Computed values

1. Sb2Se3(100)/BiSe2(100): r2SCAN+rVV10 separation work 0.45 J m-2, shortest nearest-neighbor distance across the interface 2.90 Å, interface dipole Δ -0.54 eV
2. TiSi/Si(001) metal-semiconductor junction, with segregated Ir: r2SCAN with HSE06 band edges (remark: this method failed its lab check) electron injection barrier 0.64 eV, hole injection barrier 0.47 eV
3. ZrC/β-Ga2O3(001) metal-semiconductor junction: r2SCAN with HSE06 band edges (remark: this method failed its lab check) electron injection barrier 0.05 eV, hole injection barrier 4.13 eV
4. junction between BiGa0.75Lu0.25O3 and NaTa0.75Sb0.25O3 grown on BiGa0.75Lu0.25O3(001): a dielectric-dependent hybrid with spin–orbit coupling VBO (first layer relative to the second layer) 1.068 eV, computed band gap of the first layer 3.264 eV, computed band gap of the second layer 4.454 eV